Simulation summary

[PBEsol ΔSCF on r²SCAN+rVV10 geometries] α-cristobalite SiO2(101) with 4.9 single silanols per nm², C atom (in C7H15N2, which has no bond to the surface; bonded to 3 H and N; one of 2 alike) of reacted N,N'-dimethyl-2,4-pentanediimine (enamine) (turned into C7H15N2 (with H from the slab, with no bond to the surface)), coverage 0.61 per nm² (remark: not checked against measurements; other products may be lower): core-level C 1s binding-energy shift (relative to C bonded to 3 H and N in gaseous Hnacnac, a mean over 2 such atoms) = 0.55 eV